{"formula": "tetragonal TiNb₄C₄", "sg": "I4/m", "xc": "PBEsol+DMFT", "largest local d moment surviving at long times in the paramagnet [Bohr magnetons]": 0.179, "largest unscreened (instantaneous) d-shell local moment [Bohr magnetons]": 1.663, "quasi-particle mass in units of the bare band mass": 1.112}
{"formula": "trigonal Cd₂ZnSe₃(11-20) surface", "sg": "P3m1", "case": "thickness t = 8.4 Å", "xc": "HSE06", "mean nearest-neighbour distance [Å]": 2.515, "slab thickness between the outermost nuclei [Å]": 6.961, "shortest interatomic distance [Å]": 2.403}
{"formula": "RbGaSbH", "sg": "P3m1", "case": "neutral Ne interstitial, 36-atom cell", "xc": "M05-2X", "theoretical largest gap near EF [eV]": 3.907, "theoretical HOMO-LUMO gap [eV]": 3.907}
{"formula": "trigonal Ba₃Sc₂ZrO₉", "sg": "P-3m1", "case": "Y_Sc center, sublattice concentration 1/4", "xc": "HSE06", "DOS within ~0.4 eV of EF [states/eV per atom]": 0.607}
{"formula": "tetragonal Zr₄NiGe(100) surface", "sg": "I422", "case": "thickness t = 9.7 Å", "xc": "PBEsol", "DOS within ~0.2 eV of EF [states/eV per atom]": 1.275}
{"formula": "InGa6Sb7", "sg": "R3m", "case": "neutral Cu interstitial, 42-atom cell", "xc": "MS1", "theoretical HOMO-LUMO gap [eV]": 0.000}
{"formula": "Sr2AlGeAs", "sg": "P21/m", "case": "(100) surface, 14.6 Å film", "xc": "HISS", "theoretical minimum direct band gap [eV]": 1.058}
{"formula": "tetragonal Co₃NiSi₈", "sg": "P4/mmm", "case": "Fe_Co center (site 1 of 2), sublattice concentration 1/12", "xc": "MS-B86bl", "DOS within ~0.4 eV of EF [states/eV per atom]": 0.299}
{"formula": "KNaZnSe2", "sg": "C2/c", "case": "(001) surface, 8.1 Å film", "xc": "HSE06", "VBM depth below vacuum [eV]": 5.20}
{"formula": "triclinic ZrTaSi₂C₄", "sg": "P1", "xc": "optPBE-vdW", "DOS within ~0.4 eV of EF [states/eV per atom]": 0.251}
{"formula": "tetragonal RuNi₂Al₃(101) surface", "sg": "P4/mmm", "case": "thickness t = 11.2 Å", "xc": "BLYP", "workfunction [eV]": 3.75}
{"formula": "rhombohedral MgS₂C₂O₆F₆", "sg": "R-3", "case": "freestanding sheet, number of layers: 2", "xc": "HSE06+D3", "mean nearest-neighbour distance [Å]": 1.423, "thickness excluding van der Waals radii [Å]": 18.10, "mean interlayer spacing ⟨d⟩ [Å]": 10.38}
{"formula": "Au3Cu", "sg": "Pm-3m", "xc": "SCAN+rVV10", "DOS within ~0.4 eV of EF [states/eV per atom]": 0.288}
{"formula": "CaRhAsF", "sg": "P4/nmm", "case": "(100) surface, 10.0 Å film", "xc": "PBEsol", "workfunction [eV]": 3.75}
{"formula": "orthorhombic Ba₂YCu₄O₈", "sg": "Cmmm", "case": "Co_Cu center (site 1 of 2), 25% Co substitution", "xc": "r2SCAN", "DOS within ~0.4 eV of EF [states/eV per atom]": 0.245, "spin polarization near the Fermi level [%]": -16.74}
{"formula": "monoclinic Mg₃CdSn₂O₈", "sg": "C2/m", "case": "V_Mg× center (4-fold site), supercell of 28 atoms", "xc": "TPSS", "remark": "doubtful: the moment doesn't fit the electron count, so bands are partly filled on this k-mesh", "theoretical largest gap near EF [eV]": 1.460, "theoretical HOMO-LUMO gap [eV]": 0.000}
{"formula": "trigonal Pb₂GeBr₆", "sg": "P-31m", "case": "freestanding sheet, number of layers: 4", "xc": "HSE06", "VBM depth below vacuum [eV]": 6.74}
{"formula": "RbHgBiBr6", "sg": "P312", "case": "(11-20) surface, 11.0 Å film", "xc": "HSEsol", "theoretical minimum direct band gap [eV]": 3.802}
{"formula": "Li2PdI6", "sg": "P-31m", "case": "sheet, 1 layer", "xc": "SCAN", "VBM depth below vacuum [eV]": 6.38}
{"formula": "monoclinic Nb₂MoCrN₄", "sg": "Pm", "case": "V_N× center (next to 3 Mo and 3 Nb), supercell of 32 atoms", "xc": "r2SCAN", "avg. 1NN radial relaxation around the defect (+ outward, − inward) [Å]": 0.014, "maximum atomic displacement in the host lattice [Å]": 0.064}
{"formula": "tetragonal MoRu₃Al₂(110) surface", "sg": "P4/mmm", "case": "thickness t = 8.4 Å", "xc": "PBEsol", "surface formation energy [J/m^2]": 2.69}
{"formula": "In₂Ga₂Se₃Te", "case": "freestanding sheet", "xc": "r2SCAN", "remark": "doubtful", "CBM depth below vacuum [eV]": 4.38}
{"formula": "orthorhombic Sr₂TaNbO₇", "sg": "Amm2", "xc": "r2SCAN", "me* [m₀]": 0.77}
{"formula": "CoNi3Cu2", "sg": "Pmn21", "case": "(100) surface, 4.9 Å film", "xc": "HSE06", "theoretical band gap [eV]": 0.00}
{"formula": "rhombohedral CdGaAsS", "sg": "R3m", "case": "Cl_S center, sublattice concentration 1/13", "xc": "r2SCAN", "unit-cell edge length a [Å]": 4.067, "length of lattice vector c [Å]": 20.29, "doped-site bond distance d_avg, averaged over the 4 nearest neighbours [Å]": 2.726, "volume change per atom [%]": 1.276}
{"formula": "tetragonal RbAuS₂", "sg": "P4/mbm", "xc": "PET-OMat-S (machine-learned potential)", "modulus of rigidity (Hill average) [GPa]": 10.50, "E_VRH [GPa]": 27.45, "elastic stiffness constant C11 [GPa]": 30.12, "elastic stiffness constant C12 [GPa]": 13.76, "elastic stiffness constant C13 [GPa]": 11.35, "elastic stiffness constant C33 [GPa]": 105.2}
{"formula": "orthorhombic BaBi₅(100) surface", "sg": "Immm", "case": "thickness t = 7.6 Å", "xc": "WC", "DOS within ~0.2 eV of EF [states/eV per atom]": 0.726}
{"formula": "Ba2CaPd3O6", "sg": "Fmmm", "case": "Bi substituting for Pd (site 2 of 2), 1 in 6", "xc": "LDA", "remark": "doubtful: the moment doesn't fit the electron count, so bands are partly filled on this k-mesh", "net spin magnetic moment per cell [Bohr magnetons]": 0.666, "maximum site-projected spin moment [Bohr magnetons]": 0.108}
{"formula": "tetragonal FeRh₂Pt₉", "sg": "P4/mmm", "case": "Mn_Fe center, sublattice concentration 1/4", "xc": "r2SCAN", "unit-cell edge length a [Å]": 3.902, "length of lattice vector c [Å]": 11.72, "doped-site bond distance d_avg, averaged over the 12 nearest neighbours [Å]": 2.755, "volume change per atom [%]": 0.143}
{"formula": "cubic K₂Pt(311) surface", "sg": "Fm-3m", "case": "thickness t = 11.3 Å", "xc": "HSE06", "theoretical minimum direct band gap [eV]": 1.475}
{"formula": "hP12-WB2", "sg": "P63/mmc", "case": "Bi substituting for W, 1 in 16", "xc": "PBEsol", "DOS within ~0.4 eV of EF [states/eV per atom]": 0.281}
{"formula": "monoclinic MgLa₂TiO₆", "sg": "C2/m", "case": "F_O center (5-fold site), sublattice concentration 1/18", "xc": "r²SCAN+D3(BJ)", "net spin magnetic moment per cell [Bohr magnetons]": 1, "maximum site-projected spin moment [Bohr magnetons]": 0.244}